Simulation summary

## Au2PdZn2 [R-3m, #166], under an applied pressure of 4.5 GPa
DFT-HSE06 results
calculated band gap E_g: 0.0 eV

## AlLaYZn [F-43m, #216]
DFT-PBEsol results
V/N: 24 Å^3/atom